First-principles data

Calculations on Σ3 (552)/(112)[1-10] asymmetric tilt grain boundary in fcc Cu with DFT (PBEsol) (remark: not checked against measurements) yield an ideal work of separation of 3.45 J m-2. Calculations on the Σ21 (4-21)[11-2] symmetric tilt grain boundary in bcc Mo with DFT (PBEsol) (remark: not checked against measurements) yield an ideal work of separation of 4.76 J m-2. With RPBE, we obtain for the Σ99(557)[1-10] symmetric tilt GB in fcc Rh (remark: not checked against measurements) an ideal work of separation of 2.90 J m-2. Calculations on the Σ = 33 (441) STGB (misorientation axis [1-10]) in bcc tungsten with RPBE (remark: not checked against measurements) yield an ideal work of separation of 4.30 J m-2. Calculations on the Ir (FCC) Sigma 13 (320) STGB with tilt axis [001] with DFT (r2SCAN) (remark: not checked against measurements) yield an ideal work of separation of 4.58 J m-2. Calculations on the FCC Al symmetric tilt grain boundary (Σ29, tilt axis [001], plane (520)) with RPBE (remark: not checked against measurements) yield an ideal work of separation of 1.36 J m-2.